Calculated properties

## gas-phase formation of SiCl(CH3)2(OCH3) and CH4 from SiCl(CH3)3 and CH3OH by protonolysis
transition-state theory with Eckart tunneling on ωB97M-V//ωB97X-D3(BJ) results
remark: this method missed its lab check on rates
common logarithm of the high-pressure limiting rate coefficient in cm³ molecule⁻¹ s⁻¹ at 100 °C: -36.1
common logarithm of the high-pressure limiting rate coefficient in cm³ molecule⁻¹ s⁻¹ at 200 °C: -31.6
common logarithm of the high-pressure limiting rate coefficient in cm³ molecule⁻¹ s⁻¹ at 300 °C: -28.6
common logarithm of the high-pressure limiting rate coefficient in cm³ molecule⁻¹ s⁻¹ at 400 °C: -26.5

## pristine (010) facet of Pnma NiSi (smallest lattice constant b), surface Ni atom (bonded to 4 Si, and to 2 C of the adsorbate; 0.3 Å above the adsorbate-free surface's top heavy atom) beside intact adsorbed thiophene, adsorbate coverage of 0.89 per nm²
r2SCAN+rVV10 results
remark: the thin slab distorts; the surface is metastable, as it has a lower form
minimum bond distance r_min(Ni–Si): 2.28 Å
maximum Ni–Si bond length: 2.36 Å
shortest Ni(surface)–C(adsorbate) bond length: 2.10 Å
max. Ni-C bond length (substrate-adsorbate): 2.11 Å

## Si(100)-(2×1), with one Cl on each dimer atom, etch step (*Si)2(*SiCl)SiCl + MeOH(g) → (*Si)2(*SiCl)Si(OCH3) + HCl(g) (MeOH replacing Cl), 1.18 nm² cell
r2SCAN+rVV10 results
remark: its k-points omit Γ, so the gap may be too wide
lowest unoccupied energy level of the slab relative to vacuum after the reaction step and removal of any gaseous product: -4.40 eV

## thermal ALD of Ir on Ir(111) from Ir(C2H4)2Cp, then chd, doses: 10 Pa for 2 s then 100 Pa for 10 s, with 5 s purges, chd: 1,3-cyclohexadiene
a mean-field microkinetic model on r2SCAN+rVV10//rev-vdW-DF2 (worse than guessing on published processes) results
remark: this model missed its lab check; the model has no sink for the precursor's carbon, so any that stays limits growth; no growth of Ir; that may be false, as this functional puts deposition too far uphill
net Ir atom uptake per ALD cycle at 100 °C: 0.00 atoms/nm²

## the gas-phase dissociative ionization e⁻ + AlCl3(NCMe) → AlCl2(NCMe) + Cl⁺ + 2 e⁻, NCMe: acetonitrile
ωB97M-V//ωB97X-D3(BJ) results
remark: not checked against measurements
thermochemical threshold at 0 K: 18.42 eV

## pristine Ru(0001) slab, band of the Ru-C stretch of CH bonded to two C and Ru (mixed with the skeletal bend at CH bonded to two C and Ru; the higher in wavenumber of 2 such; one mode per cell) at the reacting site after the step aniline → NHPh* + H* (aniline dissociates at a bond to H), cell area 1.0 nm²
rev-vdW-DF2 results
remark: not checked against measurements; the product may have lower forms
IR intensity per cell with the field normal to the surface: 0.0 km/mol

## bare W(110), bis(ethylcyclopentadienyl)ruthenium adsorbed on a full inhibitor layer of acetylacetone (enol) (bound by Hacac → C5H7O2* + ½ H2; 2.7 per nm²), less one molecule per cell,, 1.48 nm² cell, gas at 10 Pa
transition-state theory on rev-vdW-DF2//r2SCAN+rVV10 results
remark: not checked against measurements; with estimated vibrations
log10 θ_mol,eq (fractional, non-reactive) at 250 °C: -0.5

## SiCl4 on the fully C–H terminated 4H-SiC(000-1) surface, adsorbed as the whole molecule, 1.02 per square nanometre
CCSD(T)-corrected RPA+rSE//r2SCAN+rVV10 results
remark: not checked against measurements; the cluster correction is less sure than usual
adsorbate binding energy Eb (more negative = stronger binding): -0.31 eV

## Al(CH3)3F adsorbed on Al-terminated RuAl(100) precovered with 16.7 F per nm², 1.07 nm² cell
rev-vdW-DF2 results
remark: the surface itself rearranges; an adsorbed state may be short-lived; the search may have missed a lower arrangement of the layer
Bader net charge Q_ads: -0.52 e
change in work function due to adsorption: -0.04 eV
highest adsorbate normal-mode frequency (harmonic approximation): 3026 cm^-1

## hydroxylated α-quartz SiO2(0001) (9.7 geminal silanols per nm²) with 3.5 OH per nm² exchanged for F, 1.44 nm² surface cell
RPBE//r2SCAN+rVV10 results
ΔV_vac relative to the unmodified surface, referenced to the bulk-like potential in the slab interior: 0.19 eV

## polar orthorhombic (Pca21) ZrO2 with Sn on 6.25% of the cation sites and uncompensated vacancies on 1.56% of the O sites, stress-free, one quasi-random Zr30Sn2O63 cell
hybrid DFT (HSE06) results
remark: not checked against measurements
bulk modulus (Voigt–Reuss–Hill average): 184 GPa
Hill shear modulus, GH: 98 GPa

## one Ni atom on a free-standing 1H-MoSe2 sheet with an O impurity on one Se site of the upper surface, adsorption from the upper side, relaxed
r2SCAN+rVV10 results
remark: this method missed its lab check
atom height above the monolayer mid-plane: 2.36 Å

## gaseous TiCl(NH3), name: amminechlorotitanium
ωB97M-V without VV10//ωB97X-D3(BJ) results
remark: a ground state's spin is unsure
net dipole moment: 8.89 D

## isolated Ta adatom on the clean, Ti-terminated TiN(111) surface
rev-vdW-DF2 results
remark: the same calculation in r2SCAN+rVV10 missed its lab check on metal adatoms
energy change on adsorbing an isolated atom on the surface (negative if bound): -6.199 eV

## BHF* → BH* + F* on Mo(111)
harmonic transition-state theory on rev-vdW-DF2 results
remark: this method missed its lab check on barriers
base-10 logarithm of the forward reaction rate constant in s⁻¹ at 200 °C: 9.4
base-10 logarithm of the forward reaction rate constant in s⁻¹ at 300 °C: 10.0
base-10 logarithm of the forward reaction rate constant in s⁻¹ at 400 °C: 10.5
lg(k_rev/s⁻¹) at 300 °C, site-normalised, unit coverages: 5.7

## gaseous Ge(NHMe)4, name: tetrakis(methylamino)germane
binary-encounter-Bethe (BEB) theory on Hartree-Fock orbitals with an ωB97M-V threshold results
remark: not checked against measurements
electron-impact ionization rate constant (Maxwellian EEDF, Te = 2 eV): 8.4e-16 m³/s
electron-impact ionization rate constant (Maxwellian EEDF, Te = 3 eV): 5.6e-15 m³/s
electron-impact ionization rate constant (Maxwellian EEDF, Te = 5 eV): 3.2e-14 m³/s
electron-impact ionization rate constant (Maxwellian EEDF, Te = 10 eV): 1.6e-13 m³/s